Within ωB97M-V/SMD//B3LYP-D4, the cleavage of the Si–N bond in the silicon nitride model cluster Si(NHSiH3)F2-NHSiH3 by aqueous HF2⁻ in the presence of NH4⁺ (associative mechanism, 3 additional explicit waters, preformed etchant complex at 1 mol/L) (remark: this method missed its lab check) is found to have a Gibbs free energy change for forming the third intermediate (adduct) from the isolated reactants at 25 °C of -35.4 kJ/mol, a ΔG of adduct intermediate IM4 with respect to the separate reactants at 25 °C of -34.1 kJ/mol, a G(TS4) − G(separated reactants) for Si-N cleavage at 25 °C of -22.7 kJ/mol and a relative Gibbs energy of the post-reaction complex (25 °C, separated reactants as zero) of -46.2 kJ/mol.
the Si–N bond-breaking reaction between OH⁻ and a cluster mimicking silicon nitride (SiF3-NHSiH3) under aqueous conditions (6 additional explicit water molecules, 1 M etchant, associative mechanism) was studied in r2SCAN-D4/SMD//B3LYP-D4 (remark: this method missed its lab check), where its Gibbs free energy change for forming the third intermediate (adduct) from the isolated reactants at 25 °C equals -74.1 kJ/mol, its G(TS4) − G(separated reactants) for Si-N cleavage at 25 °C equals -63.8 kJ/mol and its relative Gibbs energy of the post-reaction complex (25 °C, separated reactants as zero) equals -95.8 kJ/mol.
H3PO4-induced splitting of Ti(OH)3-OTi(OH)3 (TiO2 model cluster) at its Ti–O bond under aqueous conditions (1 additional explicit water molecule(s), 1 M etchant, pathway starting with coordination of the new group to the metal) was studied in PBE0-D3(BJ)/SMD//B3LYP-D4 (remark: this method missed its lab check; includes the metal's uptake of water; the metal may hold too few waters; forms with a further bridge, which can be much lower, were left out), where its ΔG of INT3 vs. separated reactants (bond intact, new ligand other than H2O on the metal, 25 °C) equals -8.9 kJ/mol and its relative Gibbs energy of the post-reaction complex (25 °C, separated reactants as zero) equals -8.9 kJ/mol.
Within r2SCAN-D4/SMD//B3LYP-D4, the aqueous cleavage of the Si-O bond of SiF3-OSn(OH)3 (a cluster model of a silicate of Sn) by F⁻ (3 further explicit waters, etchant at 1 mol/L, associative path) (remark: this method missed its lab check; includes the metal's uptake of water; the metal may hold too few waters; forms with a further bridge, which can be much lower, were left out) is found to have a Gibbs free energy change for forming the third intermediate (adduct) from the isolated reactants at 25 °C of -82.7 kJ/mol, a ΔG of adduct intermediate IM4 with respect to the separate reactants at 25 °C of -80.1 kJ/mol, a free energy of TS5 (Si-O bond breaking) at 25 °C with respect to the separated reactants of -50.7 kJ/mol and a relative Gibbs energy of the post-reaction complex (25 °C, separated reactants as zero) of -63.5 kJ/mol.
Within r2SCAN-D4/SMD//B3LYP-D4, aqueous-phase rupture of the Ta–O linkage in TaO(OH)2-OTaO(OH)2, a cluster mimicking Ta2O5, by a pair of HF molecules (with 3 extra waters treated explicitly, 1 mol L⁻¹ preassembled etchant, metal first coordinates the incoming group) (remark: this method missed its lab check; includes the metal's uptake of water; the metal may hold too few waters; forms with a further bridge, which can be much lower, were left out) is found to have a ΔG of INT3 vs. separated reactants (bond intact, new ligand other than H2O on the metal, 25 °C) of -146.1 kJ/mol.
Within LC-ωPBE-D3(BJ)/SMD//B3LYP-D4, F⁻/NH4⁺ attack on the Si–N bond of Si(OSiH3)2(NH2)–NHSiH3 (SiON cluster model) in water (associative mechanism, 3 additional explicit waters, preformed etchant complex at 1 mol/L) (remark: this method missed its lab check) is found to have a Gibbs free energy change for forming the third intermediate (adduct) from the isolated reactants at 25 °C of 27.3 kJ/mol, a ΔG(isolated reactants → H-transfer TS4) at 25 °C of 30.6 kJ/mol, a ΔG of adduct intermediate IM4 with respect to the separate reactants at 25 °C of 21.7 kJ/mol, a Gibbs free energy of TS5 (H transfer) relative to the separated reactants at 25 °C of 22.9 kJ/mol, a relative Gibbs energy of intermediate 5 (adduct, 25 °C, separated reactants = 0) of -5.5 kJ/mol and a ΔG(isolated reactants → TS6) at 25 °C with the Si-N bond breaking in TS6 of 14.0 kJ/mol.
Within ωB97M-V/C-PCM//B3LYP-D4, the aqueous cleavage of the Ge-Ge bond of Ge(OH)2F-GeH3 (a cluster model of germanium) by F⁻ (3 further explicit waters, etchant at 1 mol/L, associative path) (remark: this method missed its lab check) is found to have an INT3 free energy at 25 °C referenced to infinitely separated reactants (after bond scission, with a new group on the reaction center) of 87.2 kJ/mol, a fourth transition-state free energy with respect to infinitely separated reactants (2 hydrogen transfers, 25 °C) of 103.4 kJ/mol and a relative Gibbs energy of the post-reaction complex (25 °C, separated reactants as zero) of -24.4 kJ/mol.
the reaction of the H2F3⁻ anion with Si(CH3)(NH2)2–NHSiH3 (model compound for SiCN) that cleaves the Si–N linkage in water (3 additional explicit water molecules, 1 M etchant, associative mechanism) was studied in ωB97M-V/SMD//B3LYP-D4 (remark: this method missed its lab check), where its Gibbs free energy change for forming the third intermediate (adduct) from the isolated reactants at 25 °C equals -54.9 kJ/mol, its ΔG of adduct intermediate IM4 with respect to the separate reactants at 25 °C equals -25.9 kJ/mol, its Gibbs free energy of TS5 (H transfer) relative to the separated reactants at 25 °C equals -25.7 kJ/mol, its relative Gibbs energy of intermediate 5 (adduct, 25 °C, separated reactants = 0) equals -31.6 kJ/mol, its ΔG(isolated reactants → TS6) at 25 °C with the Si-N bond breaking in TS6 equals -25.1 kJ/mol and its relative Gibbs energy of the post-reaction complex (25 °C, separated reactants as zero) equals -75.9 kJ/mol.